First-principles data

W2SSe2Te in Cm, #8; r²SCAN+D3(BJ); harmonic average of the effective mass of holes over crystal directions 0.898 m_0
boron nitride in P-6m2, #187; GLLB-SC (remark: doubtful); harmonic average of the effective mass of holes over crystal directions 1.523 m_0
aluminum arsenate in I-4, #82; GGA-PBE (remark: doubtful); harmonic average of the effective mass of holes over crystal directions 6.223 m_0
Sc3InAlN5 in Imm2, #44; r²SCAN; harmonic average of the effective mass of holes over crystal directions 0.492 m_0
4H-gallium selenide, 2D form, 2L; rev-vdW-DF2; harmonic average of the effective mass of holes over crystal directions 2.040 m_0
Cd3ZnTe2S2 in Cmm2, #35; LDA; harmonic average of the effective mass of holes over crystal directions 0.189 m_0; polycrystalline shear modulus in the Voigt-Reuss-Hill approximation 15.93 GPa; Young's modulus E in the Hill approximation 44.15 GPa; maximum zone-centre vibrational frequency of the computational cell 301.0 cm⁻¹; mixing energy relative to Cd3ZnTe4 and Cd3ZnS4 in the P-43m structure 40.54 meV/atom; ν_VRH 0.386
MgP2SnS6 in C2, #5; rev-vdW-DF2; harmonic average of the effective mass of holes over crystal directions 0.952 m_0
In2Sc3AlN6 in Cm, #8; GGA-PBE (remark: doubtful); harmonic average of the effective mass of holes over crystal directions 0.795 m_0
SiO2 in P6222; GGA-PBEsol (remark: doubtful); harmonic average of the effective mass of holes over crystal directions 2.772 m_0
LiCuAl10O16 in P2/m, #10; GGA-PBEsol (remark: doubtful); harmonic average of the effective mass of holes over crystal directions 3.233 m_0
Cd2TiSnO6 in R3, #146; GGA-PBEsol; harmonic average of the effective mass of holes over crystal directions 1.251 m_0; mixing energy relative to CdSnO3 and CdTiO3 in the R-3 structure 26.93 meV/atom
ScZnAlO4 in R3m, #160; GGA-PBEsol (remark: doubtful); harmonic average of the effective mass of holes over crystal directions 1.753 m_0
Na4MgTe2Cl2 in I4/mmm; GGA-PBE; harmonic average of the effective mass of holes over crystal directions 0.538 m_0; polycrystalline shear modulus in the Voigt-Reuss-Hill approximation 13.08 GPa; Young's modulus E in the Hill approximation 33.40 GPa; stiffness matrix element C11 49.08 GPa; stiffness matrix element C12 21.83 GPa
CsYCdTe2Se in Cmcm, #63; GGA-PBE; harmonic average of the effective mass of holes over crystal directions 0.412 m_0; mixing energy relative to CsYCdSe3 and CsYCdTe3 in the Cmcm structure 4.566 meV/atom
CsYHgSe3 in Cmcm; GGA-PBEsol; harmonic average of the effective mass of holes over crystal directions 0.396 m_0
HfZrGe2O8 in P422; GGA-PBEsol (remark: doubtful); harmonic average of the effective mass of holes over crystal directions 2.460 m_0